Simulation summary

ZrTi<sub>2</sub>Sn<sub>2</sub>S<sub>10</sub>, substitutional Bi impurity at the S site (BiS) (next to 3 Ti) in a sheet, 1 in every 30 substituted by r2SCAN (remark: doubtful: a label or description may not fit the structure that was computed) => average distance from the dopant site to its 3 nearest neighbors 2.823 angstrom
V8Ru (I4/mmm), (110) surface, 12.6 Å film by r2SCAN => near-Fermi-level density of states (DOS, window half-width ≈ 0.2 eV) 1.216 states/eV per atom
Y<sub>5</sub>Sn<sub>3</sub> (P6<sub>3</sub>/mcm, hexagonal), substitutional Lu impurity at the Y site (LuY) (15-fold site), 1 in every 20 substituted by BEEF-vdW => near-Fermi-level density of states (DOS, window half-width ≈ 0.4 eV) 0.693 states/eV per atom
LaInAl (P-6m2, hexagonal), neutral antisite Al on the In sublattice (AlIn), 36-atom supercell, referenced to the pure elements by PET-OMAD-S (machine-learned potential) (remark: doubtful: the cell's symmetry or starting geometry may have kept it from a lower structure) => defect formation energy -0.08 eV